{"formula": "Ta4AlC3(0001) (P63/mmc) on a WS2(0001) (P63/mmc) substrate", "xc": "r²SCAN+rVV10", "minimum interfacial distance [Å]": 2.51, "interfacial dipole energy [eV]": 0.46}
{"formula": "Pm-3m TaIr3(100) on Fm-3m GeTe(100)", "xc": "r²SCAN+rVV10", "minimum interfacial distance [Å]": 2.41, "interfacial dipole energy [eV]": 0.73}
{"formula": "Pm-3m Cu3Au(111) on P-3m1 PtS2(0001)", "xc": "r²SCAN+rVV10", "minimum interfacial distance [Å]": 2.32, "interfacial dipole energy [eV]": -0.45}
{"formula": "P63/mmc Zn(0001) on Cmc21 Y3GaO6(110)", "xc": "r²SCAN+rVV10", "minimum interfacial distance [Å]": 2.09, "interfacial dipole energy [eV]": 1.48}